DFT results

HCOOH* dissociation into CHOH* + O* on the Mo(110) surface at an acac coverage of 2.3 nm⁻² (1.75 nm² cell, acac: acetylacetonate) was studied in harmonic transition-state theory on optB88-vdW//rev-vdW-DF2 (remark: the same calculation in rev-vdW-DF2 missed its lab check on clean surfaces' barriers; the layer has a lower arrangement that the search missed; any barrier to entering the layer is left out), where its common logarithm of the reaction probability per surface collision from the gas phase at 300 °C, layer blocking not included equals 0.0.
the reaction Ru(C2H5)Cp(CO)2* → RuCp(CO)2* + C2H5* on Ru(0001) precovered with 5.0 C2H5 per nm² (slab cell with a surface area of 1.59 nm²) was studied in harmonic transition-state theory on optB88-vdW//rev-vdW-DF2 (remark: the same calculation in rev-vdW-DF2 missed its lab check on clean surfaces' barriers; the layer rearranges into a higher form than its reference, and a lower one may exist; the search may have missed a lower arrangement of the layer; any barrier to entering the layer is left out; may be too fast, as any rise to the separated fragments isn't counted), where its common logarithm of the reaction probability per surface collision from the gas phase at 300 °C, layer blocking not included equals -1.7.